Calculated properties

Within r²SCAN, Ba2B10O17 (space group P-1) is found to have an energy of cohesion of 6.71 eV atom⁻¹.
Experiment gives BaS (Fm-3m) a cohesive energy of 918 kJ/mol (heats of formation). Within r²SCAN, NaCl-type BaS is found to have an energy of cohesion of 4.91 eV atom⁻¹.
cubic Laves phase Al2Gd was studied in r2SCAN+rVV10, where its energy of cohesion equals 4.50 eV atom⁻¹.
GaKSe4Sn (space group I222, #23) was studied in r²SCAN, where its energy of cohesion equals 3.27 eV atom⁻¹.
cubic CaO3Ti (space group Pm-3m, #221) was studied in r2SCAN+rVV10, where its energy of cohesion equals 6.58 eV atom⁻¹.
Within RPA, antifluorite GeMg2 (r²SCAN-relaxed geometry) is found to have an energy of cohesion of 2.58 eV atom⁻¹.
Experiment gives CdO (Fm-3m) a cohesive energy of 147.5 kcal/mol (atomization energy per formula unit). Within RPA, rocksalt CdO (r²SCAN-relaxed geometry) is found to have an energy of cohesion of 2.99 eV atom⁻¹.
CsSe3YZn (space group Cmcm, #63) was studied in r²SCAN, where its energy of cohesion equals 3.98 eV atom⁻¹.
In the lab, Cl3Sc (R-3) shows a cohesive energy of 4.45 eV per atom (heats of formation). Cl3Sc (space group R-3, #148) was studied in r²SCAN, where its energy of cohesion equals 4.43 eV atom⁻¹.
Within r²SCAN, Heusler AlCo2Ti (space group Fm-3m, #225) is found to have an energy of cohesion of 5.02 eV atom⁻¹.
In experiments on BeCl2 (phase not stated), the cohesive energy is 1058.1 kJ/mol (298.15 K, enthalpy of atomisation at 298 K). Within diffusion Monte Carlo, SiS2-type BeCl2 (using the r2SCAN-rVV10 relaxed structure) is found to have an energy of cohesion of 3.70 eV atom⁻¹.
Within r²SCAN, marcasite-type OsP2 (space group Pnnm, #58) is found to have an energy of cohesion of 5.57 eV atom⁻¹.
Bi2O5Sr2 (space group Pnma, #62) was studied in r²SCAN, where its energy of cohesion equals 4.59 eV atom⁻¹.
CY2 electride (space group R-3m, #166) was studied in r²SCAN, where its energy of cohesion equals 5.71 eV atom⁻¹.
Within r2SCAN+rVV10, Sn3Zr5 (space group P63/mcm, #193) is found to have an energy of cohesion of 5.71 eV atom⁻¹.
half-Heusler NiSnTi (r²SCAN-relaxed geometry) was studied in diffusion Monte Carlo, where its energy of cohesion equals 4.18 eV atom⁻¹.